Simulation summary

PBEsol gives HfVNi2 (P4/mmm) an E_form of -0.20 eV per atom. MACE-MPA-0+D3(BJ) (machine-learned potential) gives CdZnSn2O6 (R3) (R3 order with 77% unlike pairs) an E_form of -1.68 eV per atom.